Calculations on a palladium interstitial in monoclinic zirconia (P2₁/c) with r²SCAN with HSE06 band edges (remark: a lower state may be missing; such peaks were too low in GaN) yield an emission peak if radiative (hole capture at charge 0) of 1.60 eV.
Calculations on Ti on Zr's site in HfZrO4 (Cmmm) with r²SCAN with HSE06 band edges (remark: such peaks were too low in GaN; this method missed its lab check on levels) yield an emission peak if radiative (hole capture at charge -1) of 2.89 eV.
Calculations on a hydrogen dopant on a nitrogen site in beta-silicon nitride (Wyckoff position 2c, coordinated by 3 Si at an average distance of 1.73 Å) with r²SCAN with HSE06 band edges (remark: such peaks were too low in GaN) yield an emission peak if radiative (electron capture at charge +2) of 2.36 eV.